When a (010) surface slab of CoPt₃Ni₃ (around 7 Å in thickness, indices relative to the ordered structure's axes) is calculated with hybrid DFT (HSE06), the density of states within about 0.2 eV of the Fermi level is 0.326 states/eV per atom, the spin polarisation near the Fermi level is -16.21 % and the largest spin moment on one atom is 2.403 μB.
We ran DFT (LDA) on rock-salt GaTe (Fm-3m) and found that its density of states within about 0.2 eV of the Fermi level is 0.416 states/eV per atom and its mean Fermi velocity is 11.00 10⁵ m/s.
We ran DFT (r2SCAN) on NiAuZn3 (P21/m) and found that its density of states within about 0.2 eV of the Fermi level is 0.275 states/eV per atom.
When Co₂PtSi₂(100) surface (P4/mbm) (thickness t = 13.2 Å) is calculated with hybrid DFT (HSE06) (remark: doubtful: a missing or small moment may come from starting with too little spin, or none), the density of states within about 0.2 eV of the Fermi level is 0.465 states/eV per atom.
When Ti₄InSbN₂ (P6̄m2) is calculated with r²SCAN+D3(BJ)-ATM, the density of states within about 0.2 eV of the Fermi level is 0.655 states/eV per atom.
When Mn3Fe (P63/mmc) is calculated with DFT-PBEsol, the density of states within about 0.2 eV of the Fermi level is 1.223 states/eV per atom.
When VPtGa(100) surface (I4mm) (thickness t = 9.7 Å) is calculated with DFT (r2SCAN), the density of states within about 0.2 eV of the Fermi level is 0.499 states/eV per atom.
When Y₂Pd₆B(101̄1) surface (R3̄m) (thickness t = 9.7 Å) is calculated with mBEEF (remark: doubtful), the density of states within about 0.2 eV of the Fermi level is 0.333 states/eV per atom.